According to HSE06, BN in F-43m (temperature: 300, grain: 20) has a lattice thermal conductivity along the c axis at 300 K (BTE, HSE06) of 971.28 W/m·K. In the lab, it shows a thermal conductivity of 748 W/(m K) (cubic, 300 K).
According to HSE06, BaSr6PbBe4Ti7O26 in P1 has a calculated energy band gap of 3.26 eV.